Computed values

compound & case & functional & remark & result \\
\hline
gas-phase reaction Ru(CO)4(thf) → Ru(CO)3(thf) + CO & thf: tetrahydrofuran & r²SCAN-D4//PBE0-D3(BJ) & this method missed its lab check & BDE_298 123.6 kJ mol⁻¹ \\
gas-phase reaction NbF4(OtBu) → NbF4 + OtBu & - & ωB97M-V//PBE0-D3(BJ) & not checked against measurements & BDE_298 389.5 kJ mol⁻¹; free energy change ΔG for the reaction at 298 K, 1 bar 336 kJ mol⁻¹; free energy change ΔG for the reaction at 500 K, 1 bar 297 kJ mol⁻¹; free energy change ΔG for the reaction at 700 K, 1 bar 258 kJ mol⁻¹ \\
gas-phase reaction Zr(NHiPr)(NMe2)3 → Zr(NMe2)3 + NHiPr & - & PBE0-D3(BJ) & not checked against measurements & BDE_298 380.2 kJ mol⁻¹; reaction entropy change at 298 K, 1 bar 190 J/(mol K) \\
gas-phase reaction BiCl2(hmds) → BiCl2 + hmds & hmds: bis(trimethylsilyl)amido & CCSD(T)//PBE0-D3(BJ) & not checked against measurements & BDE_298 273.9 kJ mol⁻¹ \\
gas-phase reaction SnMe3(iBu) → SnMe3 + iBu & - & ωB97M-V//PBE0-D3(BJ) & - & BDE_298 281.2 kJ mol⁻¹; free energy change ΔG for the reaction at 298 K, 1 bar 226 kJ mol⁻¹; free energy change ΔG for the reaction at 500 K, 1 bar 186 kJ mol⁻¹; free energy change ΔG for the reaction at 700 K, 1 bar 146 kJ mol⁻¹ \\
gas-phase reaction Ta(NEt)(OMe)3 → Ta(NEt)(OMe)2 + OMe & - & ωB97M-V//PBE0-D3(BJ) & not checked against measurements & BDE_298 462.9 kJ mol⁻¹; free energy change ΔG for the reaction at 298 K, 1 bar 409 kJ mol⁻¹; free energy change ΔG for the reaction at 500 K, 1 bar 370 kJ mol⁻¹; free energy change ΔG for the reaction at 700 K, 1 bar 332 kJ mol⁻¹ \\
the gas-phase reaction ReO3Et → ReO3 + Et & - & ωB97M(2)//PBE0-D3(BJ) & - & BDE_298 331.4 kJ mol⁻¹ \\
gas-phase reaction AsCl2(NH2) → AsCl2 + NH2 & - & ωB97M-V//PBE0-D3(BJ) & not checked against measurements & BDE_298 290.6 kJ mol⁻¹; free energy change ΔG for the reaction at 298 K, 1 bar 245 kJ mol⁻¹; free energy change ΔG for the reaction at 500 K, 1 bar 214 kJ mol⁻¹; free energy change ΔG for the reaction at 700 K, 1 bar 183 kJ mol⁻¹ \\
gas-phase reaction GeCl2 → GeCl + Cl & - & PBE0-D3(BJ) & - & BDE_298 396.4 kJ mol⁻¹; reaction entropy change at 298 K, 1 bar 115 J/(mol K) \\
gas-phase reaction Zr(OMe)4(CO) → Zr(OMe)4 + CO & - & CCSD(T)//PBE0-D3(BJ) & not checked against measurements & BDE_298 6.3 kJ mol⁻¹ \\
gas-phase reaction Ga(tfac) → Ga + tfac & tfac: trifluoroacetylacetonato & ωB97M-V//PBE0-D3(BJ) & not checked against measurements & BDE_298 423.5 kJ mol⁻¹; free energy change ΔG for the reaction at 298 K, 1 bar 382 kJ mol⁻¹; free energy change ΔG for the reaction at 500 K, 1 bar 353 kJ mol⁻¹; free energy change ΔG for the reaction at 700 K, 1 bar 324 kJ mol⁻¹ \\
the gas-phase reaction GaMe2(NMe2) → GaMe2 + NMe2 & - & ωB97M(2)//PBE0-D3(BJ) & not checked against measurements & BDE_298 345.0 kJ mol⁻¹ \\
the gas-phase reaction Cd(OEt)2 → Cd(OEt) + OEt & - & ωB97M(2)//PBE0-D3(BJ) & not checked against measurements & BDE_298 283.2 kJ mol⁻¹ \\
gas-phase reaction Y(tBu)Cl2 → YCl2 + tBu & - & CCSD(T)//PBE0-D3(BJ) & not checked against measurements & BDE_298 250.7 kJ mol⁻¹ \\
gas-phase reaction TaCl(OH)4 → Ta(OH)4 + Cl & - & ωB97M-V//PBE0-D3(BJ) & - & BDE_298 432.6 kJ mol⁻¹; free energy change ΔG for the reaction at 298 K, 1 bar 387 kJ mol⁻¹; free energy change ΔG for the reaction at 500 K, 1 bar 356 kJ mol⁻¹; free energy change ΔG for the reaction at 700 K, 1 bar 324 kJ mol⁻¹ \\
gas-phase reaction IrCp(CO)(PH3) → IrCp(CO) + PH3 & - & ωB97M-V//PBE0-D3(BJ) & not checked against measurements; a ground state's spin is unsure & BDE_298 237.1 kJ mol⁻¹; free energy change ΔG for the reaction at 298 K, 1 bar 187 kJ mol⁻¹; free energy change ΔG for the reaction at 500 K, 1 bar 153 kJ mol⁻¹; free energy change ΔG for the reaction at 700 K, 1 bar 119 kJ mol⁻¹ \\
gas-phase reaction Ni(PMe3)2 → Ni(PMe3) + PMe3 & - & ωB97M-V//PBE0-D3(BJ) & this method missed its lab check; unsure, as CCSD(T) disagrees; spin-contaminated; a ground state's spin is unsure & BDE_298 172.4 kJ mol⁻¹; free energy change ΔG for the reaction at 298 K, 1 bar 123 kJ mol⁻¹; free energy change ΔG for the reaction at 500 K, 1 bar 88 kJ mol⁻¹; free energy change ΔG for the reaction at 700 K, 1 bar 52 kJ mol⁻¹ \\
gas-phase reaction SiMe3(SMe) → SiMe3 + SMe & - & ωB97M(2)//PBE0-D3(BJ) & not checked against measurements & BDE_298 378.7 kJ mol⁻¹ \\
gas-phase reaction HfCl4(py) → HfCl4 + pyridine & py: pyridine & ωB97M-V//PBE0-D3(BJ) & not checked against measurements & BDE_298 97.2 kJ mol⁻¹; free energy change ΔG for the reaction at 298 K, 1 bar 52 kJ mol⁻¹; free energy change ΔG for the reaction at 500 K, 1 bar 19 kJ mol⁻¹; free energy change ΔG for the reaction at 700 K, 1 bar -13 kJ mol⁻¹ \\
gas-phase reaction SbI3 → SbI2 + I & - & PBE0-D3(BJ) & - & BDE_298 202.4 kJ mol⁻¹; reaction entropy change at 298 K, 1 bar 138 J/(mol K) \\
gas-phase reaction SeMe(SiH3) → SeMe + SiH3 & - & ωB97M(2)//PBE0-D3(BJ) & - & BDE_298 311.2 kJ mol⁻¹ \\
the gas-phase reaction Sn(allyl)2 → Sn(allyl) + allyl & - & ωB97M-V//PBE0-D3(BJ) & not checked against measurements & BDE_298 180.1 kJ mol⁻¹; free energy change ΔG for the reaction at 298 K, 1 bar 129 kJ mol⁻¹; free energy change ΔG for the reaction at 500 K, 1 bar 93 kJ mol⁻¹; free energy change ΔG for the reaction at 700 K, 1 bar 57 kJ mol⁻¹ \\
gas-phase reaction Si(NMe2)(OMe)3 → Si(OMe)3 + NMe2 & - & r²SCAN-D4//PBE0-D3(BJ) & not checked against measurements & BDE_298 390.0 kJ mol⁻¹ \\
gas-phase reaction HfCp2(OEt)2 → HfCp2(OEt) + OEt & - & r²SCAN-D4//PBE0-D3(BJ) & not checked against measurements & BDE_298 397.7 kJ mol⁻¹ \\